Ir2Y6O (space group P21/c, monoclinic)
functional: DFT (r2SCAN)
remark: the magnetic order is undecided
net spin moment: 0.04 Bohr magnetons per atom

InSiAs (space group Imm2, orthorhombic)
functional: r2SCAN+rVV10
net spin moment: 0.00 Bohr magnetons per atom

V3NaO7 (space group C2, monoclinic)
functional: r2SCAN+U
net spin moment: 0.18 Bohr magnetons per atom

Ti2CrO5 (space group P-1, triclinic)
functional: r2SCAN+U+rVV10
net spin moment: 0.00 Bohr magnetons per atom

BeCd4Te5 (space group I-4, tetragonal)
functional: vdW-DF3-opt2
net spin moment: 0.00 Bohr magnetons per atom

nickel orthoborate kotoite
functional: DFT (r2SCAN)
net spin moment: 0.00 Bohr magnetons per atom

Rh3La4Si (space group Pmm2, orthorhombic)
functional: DFT (r2SCAN)
net spin moment: 0.00 Bohr magnetons per atom

Fe2CoAl (space group Immm)
functional: DFT (r2SCAN)
net spin moment: 1.61 Bohr magnetons per atom